Computed values

We ran rev-vdW-DF2 on Mo(C6H6)2* → Mo(C6H6)* + C6H6* on Mo(321) (remark: DFT didn't follow the whole path) and found that its Mo–C distance in the transition state, breaking bond is 2.25 Å, its modulus of the imaginary harmonic frequency of the transition structure on a rigid slab is 105 cm^-1, its net QTAIM charge on the adsorbate in the transition state is -1.61 e and its zero-point energy contribution to the forward activation barrier is -0.01 eV.